First-principles data

| Compound | Space group | Functional | Weighted surface energy of the Wulff shape [J m⁻²] | Flatness of the Wulff construction | Elongation of the equilibrium crystal shape | Sphericity of the equilibrium crystal shape | Energy of formation for a particle 5 nanometres in size [eV atom⁻¹] |
|---|---|---|---|---|---|---|---|
| cubic Zn<sub>3</sub>Sn<sub>5</sub>Ge<sub>2</sub>P<sub>6</sub> | I-43m, no. 217 | r2SCAN | 0.78 | 1 | 1 | 0.97 | -0.032 |